Simulation summary

Within r2SCAN-D4/SMD//B3LYP-D4, F⁻-containing aqueous H2O2 oxidation of Si(OH)2F-CH2SiH3 at its Si-C bond (cluster model of SiC or SiCO) (3 further explicit waters, etchant at 1 mol/L, its parts already together, multistep oxidation) (remark: this method missed its lab check; the change with temperature is unreliable) is found to have a log10(k_Eyring/s⁻¹) per bond at 80 °C with 1 mol/L pre-associated etchant of -0.8.